Simulation summary

| crystal | case | theory | remark | adsorption free energy in the harmonic approximation at 200 °C and 10 Pa [eV] | adsorption free energy in the harmonic approximation at 300 °C and 10 Pa [eV] | adsorption free energy in the harmonic approximation at 400 °C and 10 Pa [eV] |
|---|---|---|---|---|---|---|
| ZrBr4 adsorbed on Al-terminated D023-ZrAl3(110) | - | RPBE//rev-vdW-DF2 | the same calculation in rev-vdW-DF2 missed its lab check on binding energies | 0.25 | 0.53 | 0.80 |
| surface-bound NiCl2 on aluminum-terminated NiAl(100) | - | rev-vdW-DF2 | this method missed its lab check on binding energies | -4.22 | -3.95 | -3.69 |
| Al(C2H5)2(acetylacetonate) adsorbed on Al/Ru-terminated RuAl(110) | acac: acetylacetonate | rev-vdW-DF2 | this method missed its lab check on binding energies | -0.91 | -0.56 | -0.22 |
| HCl adsorbed on Al/Cu-terminated η2-CuAl(001) (axes b < c < a) | - | r²SCAN+rVV10//rev-vdW-DF2 | the same calculation in rev-vdW-DF2 missed its lab check on binding energies | 0.63 | 0.83 | 1.03 |
| AlHI2 adsorbed on Al/Cu-terminated θ-CuAl2(101) | - | RPBE//rev-vdW-DF2 | the same calculation in rev-vdW-DF2 missed its lab check on binding energies | 0.42 | 0.68 | 0.93 |
| CH3CCH adsorbed on Al-terminated Ni2Al3(10-11) | - | RPBE//rev-vdW-DF2 | the same calculation in rev-vdW-DF2 missed its lab check on binding energies | -0.56 | -0.28 | -0.01 |
| NO/HfSi(210) (Si termination, lattice parameters b < c < a) | - | r²SCAN+rVV10//rev-vdW-DF2 | the same calculation in rev-vdW-DF2 missed its lab check on binding energies | -2.12 | -1.85 | -1.60 |